Task: estimate the GGA-PBEsol result for the bcc Mo Σ13 (510)[001] symmetric tilt grain boundary containing Ge (Γ = 1/0.76 atoms/nm²) (remark: only its sign in r2SCAN was checked against measurements).
Answer: effect of solute on work of separation, per solute atom, Rice-Wang (positive = cohesion-enhancing, negative = embrittling), without solute rearrangement to other surface sites -1.19 eV

Q: What does RPBE give for Mo at the Cu/TiN coincidence phase boundary with (111) planes facing each other and N-terminated TiN (interfacial solute density of one atom per 0.66 nm², 4:3 surface cells in coincidence at 30°, TiN side strained by -2.4% and -2.4%) (remark: the same calculation in r2SCAN missed its lab check; an idealized interface, with no sites tried inside the TiN; the two sides sheared, so it depends on the coverage)?
A: The change in ideal work of separation per segregant atom, Rice-Wang thermodynamic model, segregant on the Cu fracture surface (negative if embrittling) is 1.91 eV.

Task: estimate the RPBE result for Ag at the coherent interface of Ir(111) with Ru(0001) (one solute atom per 0.77 nm², matched at 1:1 surface cells, rotated by 0°, Ru strained by 0.5% and 0.5%) (remark: the same calculation in r2SCAN missed its lab check; an idealized interface, with no sites tried inside the Ru; the conductor would break within itself first).
Answer: change in ideal work of separation per segregant atom, Rice-Wang thermodynamic model, segregant on the Ir fracture surface (negative if embrittling) -1.54 eV

Q: What does RPBE give for substitutional Ti on Ni sites at the NiAl(110)/3C-SiC(111) interface (Si-terminated SiC) (interfacial solute density of one atom per 1.16 nm², 10:14 surface cells in coincidence at 10.9°, SiC side strained by 1.4% and -0.6%) (remark: the same calculation in r2SCAN missed its lab check; an idealized interface, with no sites tried inside the SiC)?
A: The Rice-Wang change in cleavage work per impurity atom (negative when embrittling), impurity left on the NiAl side of the cleaved interface is 1.39 eV.

Task: estimate the r²SCAN result for Cl on an Al site at the Al-terminated θ-CuAl₂(001)/N-terminated WC-type TaN(0001) coincidence interface (solute coverage 1 atom per 1.08 nm², 3:15 coincidence cell, 15° rotation, TaN strained 0.1% and -3.7%) (remark: this method missed its lab check; an idealized interface, with no sites tried inside the TaN; may depend strongly on the coverage; a lower, rearranged form isn't counted; the conductor would break within itself first; the fracture surfaces are metastable).
Answer: Rice-Wang change in cleavage work per impurity atom (negative when embrittling), impurity left on the CuAl2 side of the cleaved interface -2.16 eV and change in work of separation per unit area, solute on the CuAl2 fracture surface -0.32 J/m2

Q: What does RPBE give for interstitial N at the coherent interface of C54 TiSi2(001) with O-terminated α-quartz SiO2(0001) (0.59 nm² per solute atom, 1:1 coincidence of surface unit cells, 0.1° in-plane rotation, strain in SiO2 of -2.9% and -3.4%, a-axis shortest and c-axis longest) (remark: the same calculation in r2SCAN missed its lab check; an idealized interface, with no sites tried inside the SiO2; the conductor would break within itself first; the fracture surfaces are metastable; the bare oxygen-rich face may have a lower form)?
A: The Rice-Wang change in cleavage work per impurity atom (negative when embrittling), impurity left on the TiSi2 side of the cleaved interface is -0.38 eV.

Task: estimate the GGA-PBEsol result for W (bcc) sigma-5 (310)[001] symmetric tilt boundary containing Ru (Γ = 1/0.79 atoms/nm²) (remark: only its sign in r2SCAN was checked against measurements).
Answer: effect of solute on work of separation, per solute atom, Rice-Wang (positive = cohesion-enhancing, negative = embrittling), without solute rearrangement to other surface sites -0.44 eV

Q: What does GGA-PBEsol give for Ag at the coincidence interface between Ru(0001) and bcc Ta(110) (one impurity atom per 0.76 nm², near-coincidence match of 6:5 surface cells, in-plane rotation 19.5°, misfit accommodated by straining the tantalum 0.2% and -1.8%) (remark: the same calculation in r2SCAN missed its lab check; an idealized interface, with no sites tried inside the Ta; the conductor would break within itself first)?
A: The change in ideal work of separation per segregant atom, Rice-Wang thermodynamic model, segregant on the Ta fracture surface (negative if embrittling) is -1.55 eV.

Task: estimate the GGA-PBEsol result for Sn in the symmetric tilt Σ3(112)/[1-10] GB of fcc Ir (Γ = 1/0.72 atoms/nm²) (remark: only its sign in r2SCAN was checked against measurements).
Answer: solute-induced change in the work of separation per solute atom in the Rice-Wang model, lowest-energy site on either fracture surface (negative = embrittling) -2.45 eV

Task: estimate the RPBE result for Al impurity at the coincidence interface of (111)-oriented Cu and (110)-oriented W (one impurity atom per 1.11 nm², near-coincidence match of 10:8 surface cells, in-plane rotation 5.3°, misfit accommodated by straining the tungsten -0.3% and -2.3%) (remark: the same calculation in r2SCAN missed its lab check; an idealized interface, with no sites tried inside the W; the conductor would break within itself first).
Answer: change in ideal work of separation per segregant atom, Rice-Wang thermodynamic model, segregant on the W fracture surface (negative if embrittling) 0.49 eV

Task: estimate the RPBE result for B substituting for Si at the coincidence interface of C54 TiSi2(001) with bcc Ta(110) (1 solute atom per 1.18 nm², 6:15 surface cell match, 10.7° rotation, Ta strained by 1.6% and 0.2%, a < b < c setting) (remark: the same calculation in r2SCAN missed its lab check; an idealized interface, with no sites tried inside the Ta; may depend strongly on the coverage; the conductor would break within itself first).
Answer: change in ideal work of separation per segregant atom, Rice-Wang thermodynamic model, segregant on the Ta fracture surface (negative if embrittling) 0.14 eV

Q: What does r²SCAN give for the Σ3 (112)[1-10] symmetric tilt CSL boundary in CsCl-type RhAl with Al substituted by Zr (Γ = 1/0.87 atoms/nm²) (remark: not checked against measurements)?
A: The solute-induced change in the work of separation per solute atom in the Rice-Wang model, lowest-energy site on either fracture surface (negative = embrittling) is -0.16 eV, the change in work of separation per area, solute in the most favourable surface site on either side of the fracture is -0.03 J/m2 and the E(solute at its most stable site on either fracture surface) − E(solute substituted in bulk RhAl) is -0.82 eV.

Task: estimate the RPBE result for Si substituting for Al at the coincidence interface of IrAl(110) with Ta-terminated WC-type TaN(0001) (one solute atom per 1.14 nm², matched at 9:16 surface cells, rotated by 5.9°, TaN strained by -0.4% and -4.2%) (remark: the same calculation in r2SCAN missed its lab check; an idealized interface, with no sites tried inside the TaN; the conductor would break within itself first).
Answer: Rice-Wang change in cleavage work per impurity atom (negative when embrittling), impurity left on the TaN side of the cleaved interface 2.17 eV

Q: What does RPBE give for Ta at the coincidence interface of Rh(111) with Ta-terminated WC-type TaN(0001) (interfacial solute density of one atom per 1.00 nm², 16:13 surface cells in coincidence at 13.9°, TaN side strained by 1.5% and 1.5%) (remark: the same calculation in r2SCAN missed its lab check; an idealized interface, with no sites tried inside the TaN; the conductor would break within itself first)?
A: The Rice-Wang change in cleavage work per impurity atom (negative when embrittling), impurity left on the TaN side of the cleaved interface is 3.03 eV.

Task: estimate the GGA-PBEsol result for Ta solute at a Σ7 (111) twist boundary in fcc Cu (Γ = 1/1.16 atoms/nm²) (remark: only its sign in r2SCAN was checked against measurements).
Answer: solute-induced change in the work of separation per solute atom in the Rice-Wang model, lowest-energy site on either fracture surface (negative = embrittling) 0.08 eV

Task: estimate the r²SCAN result for Al replacing Co at the coincident-site interface formed by Si-terminated CoSi2(111) and Ru(0001) (one impurity atom per 0.86 nm², near-coincidence match of 7:13 surface cells, in-plane rotation 5.2°, misfit accommodated by straining the ruthenium 2% and 2%) (remark: this method missed its lab check; an idealized interface, with no sites tried inside the Ru; the conductor would break within itself first).
Answer: change in ideal work of separation per segregant atom, Rice-Wang thermodynamic model, segregant on the Ru fracture surface (negative if embrittling) 0.26 eV and change in work of separation per unit area (solute on the Ru fracture surface) 0.05 J/m2

Q: What does RPBE give for Ru on the W site at the coincidence interface between tetragonal WSi2(110) and Ta-terminated TaN(0001) in the WC structure (interfacial solute density of one atom per 0.71 nm², 4:9 surface cells in coincidence at 0.2°, TaN side strained by 3.1% and 2.3%) (remark: the same calculation in r2SCAN missed its lab check; an idealized interface, with no sites tried inside the TaN; the conductor would break within itself first)?
A: The Rice-Wang change in cleavage work per impurity atom (negative when embrittling), impurity left on the WSi2 side of the cleaved interface is -0.50 eV.

Q: What does RPBE give for B segregant at the Ta-terminated Cu(111)/WC-type TaN(0001) coincidence interface (interfacial solute density of one atom per 0.66 nm², 4:3 surface cells in coincidence at 30°, TaN side strained by -0.6% and -0.6%) (remark: the same calculation in r2SCAN missed its lab check; an idealized interface, with no sites tried inside the TaN; the conductor would break within itself first)?
A: The Rice-Wang change in cleavage work per impurity atom (negative when embrittling), impurity left on the TaN side of the cleaved interface is -0.16 eV.

Task: estimate the RPBE result for C segregant at the Σ11 (113)[1-10] STGB in fcc Ag (Γ = 1/0.70 atoms/nm²) (remark: only its sign in r2SCAN was checked against measurements).
Answer: solute-induced change in the work of separation per solute atom in the Rice-Wang model, lowest-energy site on either fracture surface (negative = embrittling) -0.05 eV

Q: What does GGA-PBEsol give for Mn on the Si site at the tetragonal WSi2(110)/Si-terminated 3C-SiC(111) coincidence interface (interfacial solute density of one atom per 0.71 nm², 4:9 surface cells in coincidence at 0.2°, SiC side strained by -1.7% and -2.5%) (remark: the same calculation in r2SCAN missed its lab check; an idealized interface, with no sites tried inside the SiC; includes a transfer of charge that parted faces wouldn't have)?
A: The Rice-Wang change in cleavage work per impurity atom (negative when embrittling), impurity left on the SiC side of the cleaved interface is 1.45 eV.

Q: What does GGA-PBEsol give for W-for-Mo substitution at the CSL interface of tetragonal MoSi2(110) and TiN(111) (Ti-terminated) (interfacial solute density of one atom per 0.71 nm², 4:9 surface cells in coincidence at 0.1°, TiN side strained by 0.9% and 0.6%) (remark: the same calculation in r2SCAN missed its lab check; an idealized interface, with no sites tried inside the TiN; the conductor would break within itself first)?
A: The Rice-Wang change in cleavage work per impurity atom (negative when embrittling), impurity left on the MoSi2 side of the cleaved interface is 0.06 eV.

Q: What does r²SCAN give for H at the coincidence interface of Ir(111) with β-Si3N4(0001) (one solute atom per 1.60 nm², matched at 25:3 surface cells, rotated by 30°, Si3N4 strained by 3.2% and 3.2%) (remark: this method missed its lab check; an idealized interface, with no sites tried inside the Si3N4; the fracture surfaces are metastable)?
A: The change in ideal work of separation per segregant atom, Rice-Wang thermodynamic model, segregant on the Ir fracture surface (negative if embrittling) is 0.34 eV and the change in work of separation per unit area (solute on the Ir fracture surface) is 0.03 J/m2.

Q: What does r²SCAN give for P in place of an interfacial Sc atom in the Al3Sc(111)/Ti(0001) coincidence cell (one impurity atom per 0.87 nm², near-coincidence match of 1:4 surface cells, in-plane rotation 0°, misfit accommodated by straining the titanium -1.6% and -1.6%) (remark: this method missed its lab check; an idealized interface, with no sites tried inside the Ti; the conductor would break within itself first)?
A: The change in ideal work of separation per segregant atom, Rice-Wang thermodynamic model, segregant on the Ti fracture surface (negative if embrittling) is -0.34 eV and the change in work of separation per unit area (solute on the Ti fracture surface) is -0.06 J/m2.

Task: estimate the r²SCAN result for interstitial N at the Si-terminated CoSi2(111)/Ta-terminated WC-type TaN(0001) coincidence interface (interfacial solute density of one atom per 0.86 nm², 7:12 surface cells in coincidence at 10.9°, TaN side strained by -2.2% and -2.2%) (remark: this method missed its lab check; an idealized interface, with no sites tried inside the TaN; the conductor would break within itself first).
Answer: Rice-Wang change in cleavage work per impurity atom (negative when embrittling), impurity left on the CoSi2 side of the cleaved interface 0.91 eV and change in work of separation per unit area, solute on the CoSi2 fracture surface 0.17 J/m2

Q: What does GGA-PBEsol give for Ni substituting for Si at the (114)[1-10] symmetric tilt grain boundary in C11b WSi2 (one solute atom per 0.82 nm²) (remark: not checked against measurements; the fracture surfaces are metastable)?
A: The effect of solute on work of separation, per solute atom, Rice-Wang (positive = cohesion-enhancing, negative = embrittling), without solute rearrangement to other surface sites is 1.50 eV.

Q: What does RPBE give for Mn in place of an interfacial Ni atom in the NiAl(110)/Ru(0001) coincidence cell (one impurity atom per 0.93 nm², near-coincidence match of 8:15 surface cells, in-plane rotation 30°, misfit accommodated by straining the ruthenium -0.2% and -2.2%) (remark: the same calculation in r2SCAN missed its lab check; an idealized interface, with no sites tried inside the Ru; the conductor would break within itself first)?
A: The Rice-Wang change in cleavage work per impurity atom (negative when embrittling), impurity left on the NiAl side of the cleaved interface is 0.35 eV.

Q: What does RPBE give for silver substituting for copper at the Σ5 (310)[001] symmetric tilt grain boundary in θ-CuAl2 (Γ = 1/0.91 atoms/nm²) (remark: not checked against measurements)?
A: The solute-induced change in the work of separation per solute atom in the Rice-Wang model, lowest-energy site on either fracture surface (negative = embrittling) is -0.56 eV.

Q: What does rev-vdW-DF2 give for Al at the coincidence interface of Cu(111) with two sheets of 2H-MoS2 (one solute atom per 1.04 nm², matched at 19:12 surface cells, rotated by 6.6°, MoS2 strained by -0.2% and -0.2%) (remark: the same calculation in r2SCAN missed its lab check; an idealized interface, with no sites tried inside the MoS2)?
A: The change in ideal work of separation per segregant atom, Rice-Wang thermodynamic model, segregant on the Cu fracture surface (negative if embrittling) is -0.19 eV.

Q: What does r²SCAN give for Mg_Al at the Σ5 (310)[001] STGB in L1₂ Al3Sc (Γ = 1/1.06 atoms/nm²) (remark: not checked against measurements)?
A: The effect of solute on work of separation, per solute atom, Rice-Wang (positive = cohesion-enhancing, negative = embrittling), without solute rearrangement to other surface sites is 0.00 eV, the segregation-induced change in ideal work of fracture per unit area, solute staying at its as-cleaved site is 0.00 J/m2 and the free-surface segregation energy ΔE_seg^FS in Al3Sc, relative to the solute on a substitutional bulk site, with the solute where cleavage leaves it (negative = segregation favored) is -0.34 eV.

Task: estimate the r²SCAN result for Ru on the Al site at the coincidence interface between NiAl(110) and O-terminated α-quartz SiO2(0001) (interfacial solute density of one atom per 1.74 nm², 15:8 surface cells in coincidence at 30°, SiO2 side strained by 2.9% and 0.8%) (remark: this method missed its lab check; an idealized interface, with no sites tried inside the SiO2; the partner has distorted; the conductor would break within itself first; the fracture surfaces are metastable; the bare oxygen-rich face may have a lower form).
Answer: Rice-Wang change in cleavage work per impurity atom (negative when embrittling), impurity left on the NiAl side of the cleaved interface -1.04 eV and change in work of separation per unit area, solute on the NiAl fracture surface -0.10 J/m2

Q: What does RPBE give for Cu substituting for Co at the coincidence interface of Si-terminated CoSi2(111) with N-terminated wurtzite AlN(000-1) (one solute atom per 1.10 nm², matched at 9:13 surface cells, rotated by 13.9°, AlN strained by 0.7% and 0.7%) (remark: the same calculation in r2SCAN missed its lab check; an idealized interface, with no sites tried inside the AlN; the conductor would break within itself first)?
A: The Rice-Wang change in cleavage work per impurity atom (negative when embrittling), impurity left on the CoSi2 side of the cleaved interface is 0.18 eV.

Q: What does GGA-PBEsol give for Ni impurity at the hcp-Ru Σ13(31-40)[0001] STGB (Γ = 1/0.83 atoms/nm²) (remark: only its sign in r2SCAN was checked against measurements)?
A: The solute-induced change in the work of separation per solute atom in the Rice-Wang model, lowest-energy site on either fracture surface (negative = embrittling) is -0.36 eV.